Crystal & Space group & Method & Result \\
\hline
Cu6TaVTe8 & P-4m2 & PBEsol0 & calculated minimum direct band gap 2.283 eV \\
cadmium polonide (CdPo) & F-43m & PET-MAD-S 1.6 (machine-learned potential) & B$_{0}$ 37 GPa \\